Si(111), with one CH3 on each top Si atom, recoil ejection of Si(CH3) from the surface, entire Si(CH3) fragment knocked perpendicularly away from the surface, initially held by 3 Si–Si bonds with its Si atom 2.30 Å lower than the highest atom, lateral cell area 1.15 nm², 0 K / RPBE on r2SCAN geometries (remark: the same calculation in r2SCAN missed its lab check on differences between elements' cohesive energies) / energy cost of removing a neutral Si(CH3) group with both fragment and surface held rigid: 5.54 eV